Simulation summary

Within r2SCAN+D3(BJ), In3GaAl2As2P4 (space group Cm) (remark: doubtful: it includes the strain energy of another functional's geometry) is found to have an E_f of -0.48 eV per atom.

Within rVV10, a freestanding sheet of Sc2BiSbTe6 (space group Pm) (1L nanosheet) is found to have an E_f of -0.57 eV per atom.

Within SevenNet-l3i5+D3(BJ) (machine-learned potential), RbLiSnBr3Cl3 (space group P1) is found to have an E_f of -1.44 eV per atom.

Sc2Zr3C4 (space group C2/m) was studied in GGA-PBEsol, where its E_f equals -0.77 eV per atom.